Compound & Case & Method & Remark & Result \\
\hline
amorphous In-Ga-Zn-O (In:Ga:Zn = 10:1:1) & O atom (bonded to 3 In and 1 Ga; 3.10 Å from the defect) at an O vacancy (charge 0; the missing O was bonded to 2 Ga and 1 Zn; nearest metals Ga at 1.5 Å, Ga at 1.7 Å, Zn at 2.1 Å, Ga at 3.2 Å and In at 3.5 Å) & r²SCAN & not checked against measurements; a learned potential made the glass; it may ionize in a larger cell; with the core hole its sign may differ & initial-state O 1s binding-energy shift (relative to its element's mean in the defect-free film) -0.13 eV; initial-state O 1s binding-energy shift (relative to the same atom without the defect) 0.06 eV \\
amorphous In-Zn-O with In:Zn = 5:1 & O atom (bonded to 3 In and 1 Zn; 3.58 Å from the defect) at an O vacancy (charge +2; the missing O was bonded to 3 In; nearest metals In at 1.9 Å, In at 2.1 Å, In at 3.0 Å, In at 3.6 Å and In at 3.7 Å) & r²SCAN & not checked against measurements; a learned potential made the glass; includes a lasting rearrangement of the glass; without the cell's charged background, about 0.2 eV higher per unit of positive charge; with the core hole its sign may differ & initial-state O 1s binding-energy shift (relative to its element's mean in the defect-free film) 0.34 eV; initial-state O 1s binding-energy shift (relative to the same atom without the defect) -0.01 eV \\
amorphous In-Ga-Zn-O (In:Ga:Zn = 2:1:3) & O atom (bonded to 1 In, 1 Ga and 2 Zn; 2.50 Å from the defect) at an O vacancy with one H 2.6 Å away (charge -1; as H on metal; the missing O was bonded to 3 In and 1 Zn; the metals nearest to the vacant site are In at 1.8 Å, Zn at 2.3 Å, In at 2.3 Å, In at 2.6 Å and Zn at 2.8 Å) & r²SCAN & not checked against measurements; a learned potential made the glass; it may ionize in a larger cell; metals trap two of the electrons, and in HSE06 such forms are almost never as stable as charge +1; without the cell's charged background, about 0.2 eV higher per unit of positive charge; with the core hole its sign may differ & initial-state O 1s binding-energy shift (relative to its element's mean in the defect-free film) 0.70 eV; initial-state O 1s binding-energy shift (relative to the same atom without the defect) -0.03 eV \\
amorphous In-Zn-O with In:Zn = 1:3 & O atom (bonded to 1 In and 3 Zn; 2.75 Å from the defect) at an O vacancy (charge +2; the missing O was bonded to 2 In and 2 Zn; nearest metals Zn at 2.1 Å, Zn at 2.5 Å, In at 2.5 Å, Zn at 2.9 Å and In at 2.9 Å) & r²SCAN & not checked against measurements; a learned potential made the glass; includes a lasting rearrangement of the glass; without the cell's charged background, about 0.2 eV higher per unit of positive charge; with the core hole its sign may differ & initial-state O 1s binding-energy shift (relative to its element's mean in the defect-free film) 0.29 eV; initial-state O 1s binding-energy shift (relative to the same atom without the defect) 0.38 eV \\
amorphous In-Ga-O with In:Ga = 1:2 & O atom (bonded to 1 In and 2 Ga; 2.58 Å from the defect) at interstitial H (charge -1; as H on metal; nearest metals In at 1.9 Å, In at 2.0 Å, Ga at 3.2 Å, Ga at 3.2 Å and In at 3.5 Å) & r²SCAN & not checked against measurements; a learned potential made the glass; usually not the lowest form at this charge; includes a lasting rearrangement of the glass; without the cell's charged background, about 0.2 eV higher per unit of positive charge; with the core hole its sign may differ & initial-state O 1s binding-energy shift (relative to its element's mean in the defect-free film) -0.31 eV; initial-state O 1s binding-energy shift (relative to the same atom without the defect) -0.21 eV \\
amorphous In-Ga-Zn oxide (In:Ga:Zn = 3:2:1) & O atom (neighbours Ga at 1.81 Å (which has 4 O), In at 2.15 Å (6 O), In at 2.17 Å (4 O); 2.85 Å from the defect) at an O vacancy holding one H (charge -1; as H on metal; the missing O was bonded to 2 In, 1 Ga and 1 Zn; nearest metals Ga at 2.1 Å, In at 2.1 Å, Zn at 2.5 Å, In at 2.5 Å and In at 3.6 Å) & r²SCAN & not checked against measurements; a learned potential made the glass; metals trap two of the electrons, and in HSE06 such forms are almost never as stable as charge +1; includes a lasting rearrangement of the glass; without the cell's charged background, about 0.2 eV higher per unit of positive charge; with the core hole its sign may differ & initial-state O 1s binding-energy shift (relative to its element's mean in the defect-free film) -0.61 eV; initial-state O 1s binding-energy shift (relative to the same atom without the defect) -0.75 eV \\
amorphous In-Ga-O with In:Ga = 1:5 & O atom (bonded to 3 Ga; 3.53 Å from the defect) at interstitial H (charge -1; as H on metal; nearest metals Ga at 1.5 Å, Ga at 2.7 Å, Ga at 2.8 Å, Ga at 2.9 Å and Ga at 3.1 Å) & r²SCAN & not checked against measurements; a learned potential made the glass; usually not the lowest form at this charge; without the cell's charged background, about 0.2 eV higher per unit of positive charge; with the core hole its sign may differ & initial-state O 1s binding-energy shift (relative to its element's mean in the defect-free film) -0.15 eV; initial-state O 1s binding-energy shift (relative to the same atom without the defect) 0.07 eV \\
amorphous In-Ga-Zn-O (In:Ga:Zn = 3:1:2) & O atom (bonded to 3 In and 1 Zn; 3.32 Å from the defect) at interstitial H (charge -1; as H on metal; nearest metals Zn at 1.6 Å, Zn at 1.8 Å, Zn at 3.0 Å, Zn at 3.6 Å and Ga at 3.7 Å) & r²SCAN & not checked against measurements; a learned potential made the glass; usually not the lowest form at this charge; includes a lasting rearrangement of the glass; without the cell's charged background, about 0.2 eV higher per unit of positive charge; with the core hole its sign may differ & initial-state O 1s binding-energy shift (relative to its element's mean in the defect-free film) -0.22 eV; initial-state O 1s binding-energy shift (relative to the same atom without the defect) 0.15 eV \\
amorphous In-Ga-O with In:Ga = 1:1 & O atom (bonded to 2 In and 1 Ga; 3.82 Å from the defect) at an O vacancy holding two H (charge +2; as one H on metal and a hydroxyl; the missing O was bonded to 2 In and 2 Ga; nearest metals Ga at 2.0 Å, In at 2.3 Å, Ga at 2.3 Å, In at 3.0 Å and In at 3.3 Å) & r²SCAN & not checked against measurements; a learned potential made the glass; without the cell's charged background, about 0.2 eV higher per unit of positive charge; with the core hole its sign may differ & initial-state O 1s binding-energy shift (relative to its element's mean in the defect-free film) 0.30 eV; initial-state O 1s binding-energy shift (relative to the same atom without the defect) 0.05 eV \\
amorphous In-Ga-Zn oxide (In:Ga:Zn = 2:1:1) & O atom (bonded to 1 Ga and 2 Zn; 3.41 Å from the defect) at interstitial H (charge +1; as a hydroxyl; nearest metals Zn at 2.6 Å, In at 2.7 Å, In at 3.0 Å, In at 3.0 Å and In at 3.0 Å) & r²SCAN & not checked against measurements; a learned potential made the glass; includes a lasting rearrangement of the glass; without the cell's charged background, about 0.2 eV higher per unit of positive charge; with the core hole its sign may differ & initial-state O 1s binding-energy shift (relative to its element's mean in the defect-free film) 0.20 eV; initial-state O 1s binding-energy shift (relative to the same atom without the defect) 0.02 eV \\
amorphous In-Zn-O with In:Zn = 1:1 & O atom (bonded to 4 In; 2.53 Å from the defect) at an O vacancy holding two H (charge 0; as two H on metals; the missing O was bonded to 2 In and 2 Zn; nearest metals Zn at 2.0 Å, In at 2.1 Å, Zn at 2.5 Å, In at 2.7 Å and In at 3.4 Å) & r²SCAN & not checked against measurements; a learned potential made the glass; the structure isn't a minimum in HSE06; with the core hole its sign may differ & initial-state O 1s binding-energy shift (relative to its element's mean in the defect-free film) 0.23 eV; initial-state O 1s binding-energy shift (relative to the same atom without the defect) -0.09 eV \\
amorphous Ga-Zn oxide (Ga:Zn = 1:2) & O atom (bonded to 4 Zn; 2.81 Å from the defect) at an O vacancy with one H 3.9 Å away (charge -1; as H on metal; the missing O was bonded to 1 Ga and 3 Zn; the metals nearest to the vacant site are Zn at 1.5 Å, Zn at 1.6 Å, Zn at 1.8 Å, Zn at 2.0 Å and Zn at 3.3 Å) & r²SCAN & not checked against measurements; a learned potential made the glass; metals trap two of the electrons, and in HSE06 such forms are almost never as stable as charge +1; without the cell's charged background, about 0.2 eV higher per unit of positive charge; with the core hole its sign may differ & initial-state O 1s binding-energy shift (relative to its element's mean in the defect-free film) 0.08 eV; initial-state O 1s binding-energy shift (relative to the same atom without the defect) 0.15 eV \\
amorphous In-Ga-Zn-O (In:Ga:Zn = 1:1:2) & O atom (bonded to 2 In and 2 Zn; 3.23 Å from the defect) at an O vacancy (charge +2; the missing O was bonded to 2 In, 1 Ga and 1 Zn; nearest metals In at 2.3 Å, Zn at 2.5 Å, Ga at 2.8 Å, In at 2.8 Å and Ga at 3.0 Å) & r²SCAN & not checked against measurements; a learned potential made the glass; without the cell's charged background, about 0.2 eV higher per unit of positive charge; with the core hole its sign may differ & initial-state O 1s binding-energy shift (relative to its element's mean in the defect-free film) 0.48 eV; initial-state O 1s binding-energy shift (relative to the same atom without the defect) 0.14 eV \\
amorphous InGaZnO4 of low density (5.24 g/cm³) & O atom (bonded to 2 In, 1 Ga and 1 Zn; 2.65 Å from the defect) at an O vacancy with one H 2.5 Å away (charge -1; as H on metal; the missing O was bonded to 2 In and 2 Zn; the metals nearest to the vacant site are In at 1.7 Å, Zn at 1.8 Å, In at 2.1 Å, Zn at 2.3 Å and Ga at 3.4 Å) & r²SCAN & not checked against measurements; a learned potential made the glass; it may ionize in a larger cell; metals trap two of the electrons, and in HSE06 such forms are almost never as stable as charge +1; without the cell's charged background, about 0.2 eV higher per unit of positive charge; with the core hole its sign may differ & initial-state O 1s binding-energy shift (relative to its element's mean in the defect-free film) -0.12 eV; initial-state O 1s binding-energy shift (relative to the same atom without the defect) 0.01 eV \\
amorphous Ga-Zn oxide (Ga:Zn = 2:1) & O atom (bonded to 2 Ga and 1 Zn; to 3 Ga without the defect; 3.07 Å from the defect) at interstitial H (charge +1; as a hydroxyl; nearest metals Ga at 2.2 Å, Ga at 2.4 Å, Ga at 2.6 Å, Ga at 3.1 Å and Zn at 3.3 Å) & r²SCAN & not checked against measurements; a learned potential made the glass; without the cell's charged background, about 0.2 eV higher per unit of positive charge; with the core hole its sign may differ & initial-state O 1s binding-energy shift (relative to its element's mean in the defect-free film) -0.31 eV; initial-state O 1s binding-energy shift (relative to the same atom without the defect) -0.87 eV \\
amorphous In-Ga-Zn-O (In:Ga:Zn = 2:1:2) & O atom (bonded to 1 Ga and 3 Zn; 3.50 Å from the defect) at interstitial H (charge +1; as a hydroxyl; nearest metals Zn at 2.5 Å, Zn at 2.6 Å, In at 2.8 Å, In at 2.8 Å and In at 3.2 Å) & r²SCAN & not checked against measurements; a learned potential made the glass; includes a lasting rearrangement of the glass; without the cell's charged background, about 0.2 eV higher per unit of positive charge; with the core hole its sign may differ & initial-state O 1s binding-energy shift (relative to its element's mean in the defect-free film) -0.13 eV; initial-state O 1s binding-energy shift (relative to the same atom without the defect) -0.18 eV \\
amorphous In-Ga-Zn-O (In:Ga:Zn = 1:3:2) & O atom (bonded to 2 Ga and 1 Zn; 3.82 Å from the defect) at interstitial H (charge -1; as a hydroxyl; nearest metals Ga at 2.5 Å, Zn at 2.5 Å, Zn at 2.6 Å, Ga at 2.7 Å and In at 2.9 Å) & r²SCAN & not checked against measurements; a learned potential made the glass; metals trap two of the electrons, and in HSE06 such forms are almost never as stable as charge +1; includes a lasting rearrangement of the glass; without the cell's charged background, about 0.2 eV higher per unit of positive charge; with the core hole its sign may differ & initial-state O 1s binding-energy shift (relative to its element's mean in the defect-free film) -0.51 eV; initial-state O 1s binding-energy shift (relative to the same atom without the defect) 0.02 eV \\
amorphous Ga-Zn-O with Ga:Zn = 5:1 & O atom (bonded to 3 Ga; 3.75 Å from the defect) at an O vacancy with one H 2.2 Å away (charge -1; as H on metal; the missing O was bonded to 2 Ga and 1 Zn; the metals nearest to the vacant site are Ga at 1.6 Å, Ga at 1.7 Å, Zn at 2.4 Å, Ga at 3.0 Å and Ga at 3.1 Å) & r²SCAN & not checked against measurements; a learned potential made the glass; metals trap two of the electrons; without the cell's charged background, about 0.2 eV higher per unit of positive charge; with the core hole its sign may differ & initial-state O 1s binding-energy shift (relative to its element's mean in the defect-free film) 0.45 eV; initial-state O 1s binding-energy shift (relative to the same atom without the defect) -0.14 eV \\
amorphous In-Ga-Zn oxide (In:Ga:Zn = 4:1:1) & O atom (bonded to 3 In and 1 Ga; 2.87 Å from the defect) at an O vacancy with one H 4.1 Å away (charge -1; as H on metal; the missing O was bonded to 3 In and 1 Ga; the metals nearest to the vacant site are In at 1.6 Å, In at 1.7 Å, In at 2.5 Å, In at 3.3 Å and In at 3.4 Å) & r²SCAN & not checked against measurements; a learned potential made the glass; it may ionize in a larger cell; metals trap two of the electrons, and in HSE06 such forms are almost never as stable as charge +1; without the cell's charged background, about 0.2 eV higher per unit of positive charge; with the core hole its sign may differ & initial-state O 1s binding-energy shift (relative to its element's mean in the defect-free film) 0.70 eV; initial-state O 1s binding-energy shift (relative to the same atom without the defect) -0.06 eV \\
amorphous In-Ga-Zn-O (In:Ga:Zn = 2:3:1) & O atom (bonded to 3 In and 1 Ga; 2.34 Å from the defect) at an O vacancy (charge 0; the missing O was bonded to 2 In and 1 Ga; nearest metals Ga at 1.5 Å, In at 2.4 Å, In at 2.5 Å, Zn at 2.9 Å and Ga at 2.9 Å) & r²SCAN & not checked against measurements; a learned potential made the glass; with the core hole its sign may differ & initial-state O 1s binding-energy shift (relative to its element's mean in the defect-free film) -0.11 eV; initial-state O 1s binding-energy shift (relative to the same atom without the defect) 0.14 eV \\
amorphous In-Zn oxide (In:Zn = 2:1) & O atom (bonded to 2 In and 2 Zn; 3.97 Å from the defect) at an O vacancy with one H 3.8 Å away (charge -1; as H on metal; the missing O was bonded to 3 In and 1 Zn; the metals nearest to the vacant site are Zn at 1.8 Å, In at 1.8 Å, In at 2.2 Å, Zn at 2.9 Å and In at 3.2 Å) & r²SCAN & not checked against measurements; a learned potential made the glass; it may ionize in a larger cell; metals trap two of the electrons, and in HSE06 such forms are almost never as stable as charge +1; without the cell's charged background, about 0.2 eV higher per unit of positive charge; with the core hole its sign may differ & initial-state O 1s binding-energy shift (relative to its element's mean in the defect-free film) -0.08 eV; initial-state O 1s binding-energy shift (relative to the same atom without the defect) -0.14 eV \\
amorphous In-Ga-Zn oxide (In:Ga:Zn = 1:2:1) & O atom (bonded to 2 In and 1 Ga; 3.55 Å from the defect) at an O vacancy holding two H (charge 0; as two H on metals; the missing O was bonded to 2 Ga and 1 Zn; nearest metals Zn at 1.7 Å, Ga at 1.9 Å, Ga at 2.1 Å, Ga at 3.1 Å and Zn at 3.3 Å) & r²SCAN & not checked against measurements; a learned potential made the glass; with the core hole its sign may differ & initial-state O 1s binding-energy shift (relative to its element's mean in the defect-free film) -0.44 eV; initial-state O 1s binding-energy shift (relative to the same atom without the defect) -0.06 eV \\
amorphous In-Ga-O with In:Ga = 2:1 & O atom (bonded to 1 In and 2 Ga; 3.88 Å from the defect) at interstitial H (charge -1; as a hydroxyl; nearest metals Ga at 2.3 Å, Ga at 2.4 Å, In at 2.6 Å, In at 2.8 Å and Ga at 3.0 Å) & r²SCAN & not checked against measurements; a learned potential made the glass; it may ionize in a larger cell; metals trap two of the electrons, and in HSE06 such forms are almost never as stable as charge +1; includes a lasting rearrangement of the glass; without the cell's charged background, about 0.2 eV higher per unit of positive charge; with the core hole its sign may differ & initial-state O 1s binding-energy shift (relative to its element's mean in the defect-free film) 0.17 eV; initial-state O 1s binding-energy shift (relative to the same atom without the defect) 0.05 eV \\
amorphous In2O3 & O vacancy holding two H (charge 0) & r²SCAN & not checked against measurements; a learned potential made the glass; with the core hole its sign may differ; some sites aren't minima in HSE06; some sites include a lasting rearrangement of the glass & initial-state O 1s binding-energy shift (averaged over the O within 4 Å of the defect, relative to the same atoms without it, mean over 7 sites) -0.02 eV; initial-state O 1s binding-energy shift (averaged over the O within 4 Å of the defect, relative to the same atoms without it, lowest of 7 sites) -0.11 eV; initial-state O 1s binding-energy shift (averaged over the O within 4 Å of the defect, relative to the same atoms without it, highest of 7 sites) 0.06 eV; scatter (1σ) of the initial-state O 1s binding-energy shift (among 7 sites, each averaged over the O within 4 Å of the defect, relative to the same atoms without it) 0.07 eV \\